[r2SCAN+rVV10] Ca5TeSe4 (I4/m, tetragonal): distance to the next valence band = 0.00 eV
[r2SCAN] AlCm3TiS7 (P63, hexagonal): field gradient Vzz (Al) = -0.134 ×10²¹ V/m², field gradient's asymmetry (Al) = 0.68, quadrupole coupling size (Al) = 0.474 MHz, highest NQR line (Al) = 0.132 MHz, field gradient Vzz (Ti) = -2.39 ×10²¹ V/m², field gradient's asymmetry (Ti) = 0.54
[r2SCAN] Y4ScAg (P4/mmm, tetragonal): interband ε2 (3 eV) = 9.4, interband ε2 (5 eV) = 5.0
[r2SCAN+rVV10] NaHg2F6 (C2/m, monoclinic): states at Fermi level with spin-orbit coupling = 0.35 per eV per atom
[r2SCAN] Ni8Ge2Sb (C2/m, monoclinic): resistivity times mean free path along worst axis = 14.0 ×10⁻¹⁶ Ω m²
[r2SCAN] Ca4Al3Ge (Pmm2, orthorhombic): unscreened plasma energy of free electrons = 3.07 eV, least unscreened plasma energy over polarisations = 1.98 eV, lowest plasmon = 11.97 eV, plasmonic quality −ε1/ε2 at 633 nm = 0.18, sunlight absorbed by an opaque piece = 49 %, daylight through a 10 nm film = 36 %
[r2SCAN] Zr6SnSb (Amm2, orthorhombic), Sb-121 Mossbauer data: isomer shift against InSb (Sb) = 2.37 mm/s, quadrupole coupling (Sb) = -1.50 mm/s, field gradient Vzz (Sb) = 3.42 ×10²¹ V/m², field gradient's asymmetry (Sb) = 0.15
[r2SCAN] Ta2NbFe8Ga (P3m1, trigonal): plasma frequency = 2.11 eV, rms Fermi velocity = 1.83 ×10⁵ m/s, resistivity times mean free path = 22.2 ×10⁻¹⁶ Ω m², lowest plasma frequency = 2.03 eV, highest plasma frequency = 2.15 eV, resistivity times mean free path along best axis = 21.9 ×10⁻¹⁶ Ω m²
[r2SCAN] Y2Au3Zn (Fmmm): plasma frequency = 4.62 eV, rms Fermi velocity = 5.11 ×10⁵ m/s, resistivity times mean free path = 13.3 ×10⁻¹⁶ Ω m², lowest plasma frequency = 4.05 eV, highest plasma frequency = 5.05 eV, resistivity times mean free path along best axis = 12.1 ×10⁻¹⁶ Ω m²
[r2SCAN+rVV10] Cs6PbI8 (R-3): nearest neighbours (Pb–I) = 3.25 Å, nearest neighbours (Cs–I) = 3.81 Å
[r2SCAN shifted to the HSE06 gap] Cu2HgSiSe2S2 (C2, monoclinic): refractive index at 589 nm (at 38° from a) = 3.03, refractive index at 589 nm (along b) = 3.17, refractive index at 589 nm (at 11° from c) = 3.16
[r2SCAN] Gd2Ge2O7 (P41212, tetragonal): electrons per atom (filled shells, Ge 4p) = 1.0, band centre from the valence band top (filled shells, Ge 4p) = -3.52 eV, electrons per atom (filled shells, O 2p) = 5.0, band centre from the valence band top (filled shells, O 2p) = -1.81 eV
[r2SCAN] Al2IrO6 (P42/mnm, tetragonal): shear modulus = 129 GPa, Young's modulus = 329 GPa, Poisson ratio = 0.28, density = 6.67 g/cm³, hydrostatic bulk modulus = 244 GPa, universal anisotropy index = 0.91
[r2SCAN] Y5Tc2O12 (C2/m, monoclinic): energy above hull = 0.0 meV/atom, cohesive energy = 6.71 eV/atom, density = 5.58 g/cm³
[r2SCAN+rVV10] LiHCO3 (P-1): mean Bader charge (Li) = 0.91 e, mean Bader charge (H) = 0.67 e, mean Bader charge (C) = 2.38 e, mean Bader charge (O) = -1.32 e
[r2SCAN] WFe5Al4 (P4/mmm, tetragonal): formation energy = -0.1 eV per atom
[r2SCAN] Ba2SrGa2Si2 (Immm, orthorhombic): states at the Fermi level = 0.29 per eV per atom
[r2SCAN] Pd12Au3Sn (P4/mmm, tetragonal): nearest neighbours (Pd–Au) = 2.79 Å, nearest neighbours (Pd–Pd) = 2.79 Å, nearest neighbours (Pd–Sn) = 2.79 Å
[r2SCAN] V2CuAl (P4/mmm, tetragonal): reflectance (450 nm) = 56 %, reflectance (550 nm) = 55 %, reflectance (633 nm) = 51 %, reflectance (650 nm) = 50 %
[r2SCAN] AgZnAl (P3m1, trigonal): plasma frequency = 7.84 eV, rms Fermi velocity = 11.3 ×10⁵ m/s, resistivity times mean free path = 9.53 ×10⁻¹⁶ Ω m², lowest plasma frequency = 7.33 eV, highest plasma frequency = 8.08 eV, resistivity times mean free path along best axis = 8.77 ×10⁻¹⁶ Ω m²
[r2SCAN+U] Na4Ni3MnO8 (C2/m, monoclinic): site moments (Mn) = 2.67 μB
[r2SCAN] Rb2Li2CeSe4 (C2/m, monoclinic): r2SCAN gap without the coupling = 1.08 eV
[HSE06] MnAlBr6 (C2/m, monoclinic): sizes of the largest moments within atomic spheres (Mn) = 3.96 μB
[r2SCAN+rVV10] Cs2BaTa6O3Br15 (P-31c, trigonal): formation energy = -1.7 eV per atom